Computed values

r²SCAN+rVV10 gives Sr₃Hg₆Cd₅Te₂ (No. 166) (wavelength: 633, thickness: 10) a C*ab of 7, a solar absorptance αs (flat surface) of 28 %, a daylight transmittance at a film thickness of 10 nm of 24 %, a hyperbolic bandwidth of 0.65 eV and a reflectance difference between polarizations at 633 nm of 5 points.

PBEsol gives MgAuGa₄ (No. 140) (wavelength: 633, thickness: 10) a C*ab of 0.00, a solar absorptance αs (flat surface) of 25 %, a daylight transmittance at a film thickness of 10 nm of 11 %, a hyperbolic bandwidth of 0.00 eV, a reflectance difference between polarizations at 633 nm of 11 points and a volume-normalized absorption cross-section of a small spherical particle in water, averaged over λ = 400–700 nm of 7.3 μm² per μm³.

PBEsol predicts that 4Hb-TaSe₂ (No. 194) (wavelength: 633, thickness: 200) has a C*ab of 13, a solar absorptance αs (flat surface) of 60 %, a daylight transmittance at a film thickness of 200 nm of 1 %, a hyperbolic bandwidth of 0.00 eV and a reflectance difference between polarizations at 633 nm of 6 points.

PBE predicts that Y₂RuH₂ (No. 139) (wavelength: 633, thickness: 10) has a C*ab of 17, a solar absorptance αs (flat surface) of 49 %, a VLT of a 10 nm film of 34 % and a hyperbolic bandwidth of 0.00 eV.

PBEsol predicts that SrAu₂Zn₃ (No. 191) (wavelength: 633, thickness: 10) has a C*ab of 8, a solar absorptance αs (flat surface) of 25 %, a daylight transmittance at a film thickness of 10 nm of 37 %, a hyperbolic bandwidth of 0.00 eV and a reflectance difference between polarizations at 633 nm of 13 points.

PBE predicts that CaYAu₂ (No. 225) (wavelength: 633, thickness: 10) has a C*ab of 11, a solar absorptance αs (flat surface) of 36 %, a daylight transmittance at a film thickness of 10 nm of 53 %, a hyperbolic bandwidth of 0.00 eV and a reflectance difference between polarizations at 633 nm of 0 points.

PBEsol predicts that ThRu2SiC (Cmcm) (wavelength: 450, thickness: 10) has a C*ab of 1, a solar absorptance αs (flat surface) of 45 %, a daylight transmittance at a film thickness of 10 nm of 20 %, a hyperbolic bandwidth of 0.00 eV and a reflectance difference between polarizations at 450 nm of 12 points.

PBE gives LiMg2In (Fm-3m) (wavelength: 250, thickness: 10) a C*ab of 1, a solar absorptance αs (flat surface) of 25 %, a VLT of a 10 nm film of 12 % and a hyperbolic bandwidth of 0.00 eV.

PBEsol gives NbW2Al (P42/mmc) (wavelength: 633, thickness: 10) a C*ab of 2, a solar absorptance αs (flat surface) of 39 %, a daylight transmittance at a film thickness of 10 nm of 17 %, a hyperbolic bandwidth of 0.00 eV, a reflectance difference between polarizations at 633 nm of 0 points and a volume-normalized absorption cross-section of a small spherical particle in water, averaged over λ = 400–700 nm of 9.7 μm² per μm³.

PBEsol gives CaCuSbAs (P4/nmm) (wavelength: 633, thickness: 10) a C*ab of 19, a solar absorptance αs (flat surface) of 39 %, a daylight transmittance at a film thickness of 10 nm of 63 %, a hyperbolic bandwidth of 0.49 eV and a reflectance difference between polarizations at 633 nm of 49 points.

PBE predicts that C14 ZrAl₂ (No. 194) (wavelength: 250, thickness: 10) has a C*ab of 1, a solar absorptance αs (flat surface) of 42 %, a VLT of a 10 nm film of 17 % and a hyperbolic bandwidth of 0.00 eV.

PBE predicts that GeNbS₂ (No. 194) (wavelength: 633, thickness: 10) has a C*ab of 4, a solar absorptance αs (flat surface) of 53 %, a VLT of a 10 nm film of 36 % and a hyperbolic bandwidth of 0.28 eV.

PBE predicts that Ca₂MgTl₃ (No. 123) (wavelength: 250, thickness: 10) has a C*ab of 7, a solar absorptance αs (flat surface) of 24 %, a VLT of a 10 nm film of 33 % and a hyperbolic bandwidth of 0.00 eV.

PBEsol gives YMg₅Pt (No. 123) (wavelength: 633, thickness: 10) a C*ab of 3, a solar absorptance αs (flat surface) of 36 %, a daylight transmittance at a film thickness of 10 nm of 32 %, a hyperbolic bandwidth of 0.00 eV and a reflectance difference between polarizations at 633 nm of 7 points.

PBEsol gives YPd₂Al (No. 225) (wavelength: 633, thickness: 10) a C*ab of 31, a solar absorptance αs (flat surface) of 34 %, a VLT of a 10 nm film of 64 % and a hyperbolic bandwidth of 0.00 eV.

PBEsol gives Pd5Cd4Si (P4/mmm) (wavelength: 633, thickness: 10) a C*ab of 11, a solar absorptance αs (flat surface) of 33 %, a daylight transmittance at a film thickness of 10 nm of 40 %, a hyperbolic bandwidth of 0.00 eV, a reflectance difference between polarizations at 633 nm of 15 points and a volume-normalized absorption cross-section of a small spherical particle in water, averaged over λ = 400–700 nm of 27.1 μm² per μm³.

r2SCAN predicts that TaWAl₆ (No. 123) (wavelength: 633, thickness: 10) has a C*ab of 5, a solar absorptance αs (flat surface) of 51 %, a VLT of a 10 nm film of 18 % and a hyperbolic bandwidth of 0.00 eV.

r2SCAN gives SrPd₂Cd₂ (No. 139) (wavelength: 633, thickness: 10) a C*ab of 8, a solar absorptance αs (flat surface) of 33 %, a daylight transmittance at a film thickness of 10 nm of 38 %, a hyperbolic bandwidth of 0.00 eV and a reflectance difference between polarizations at 633 nm of 4 points.

PBEsol predicts that Mg₂AuSn₂ (No. 115) (wavelength: 633, thickness: 10) has a C*ab of 6, a solar absorptance αs (flat surface) of 31 %, a daylight transmittance at a film thickness of 10 nm of 27 %, a hyperbolic bandwidth of 0.00 eV and a reflectance difference between polarizations at 633 nm of 14 points.

PBEsol predicts that OsO₂Cl (No. 123) (wavelength: 633, thickness: 20) has a C*ab of 8, a solar absorptance αs (flat surface) of 18 %, a daylight transmittance at a film thickness of 20 nm of 33 %, a hyperbolic bandwidth of 0.00 eV and a reflectance difference between polarizations at 633 nm of 30 points.

PBE predicts that Li₂Mg₂In (No. 166) (wavelength: 250, thickness: 10) has a C*ab of 3, a solar absorptance αs (flat surface) of 30 %, a daylight transmittance at a film thickness of 10 nm of 12 %, a hyperbolic bandwidth of 0.00 eV and a reflectance difference between polarizations at 250 nm of 7 points.

PBEsol predicts that Nb₂ReAl (No. 225) (wavelength: 633, thickness: 10) has a C*ab of 8, a solar absorptance αs (flat surface) of 41 %, a daylight transmittance at a film thickness of 10 nm of 20 %, a hyperbolic bandwidth of 0.00 eV, a reflectance difference between polarizations at 633 nm of 0 points and a volume-normalized absorption cross-section of a small spherical particle in water, averaged over λ = 400–700 nm of 8.5 μm² per μm³.

PBE gives CaIn₄Sn₃ (No. 123) (wavelength: 532, thickness: 10) a C*ab of 1, a solar absorptance αs (flat surface) of 16 %, a daylight transmittance at a film thickness of 10 nm of 16 %, a hyperbolic bandwidth of 0.00 eV and a reflectance difference between polarizations at 532 nm of 1 points.

PBEsol gives SrPd₂Tl₂ (No. 139) (wavelength: 633, thickness: 10) a C*ab of 24, a solar absorptance αs (flat surface) of 36 %, a VLT of a 10 nm film of 48 % and a hyperbolic bandwidth of 0.00 eV.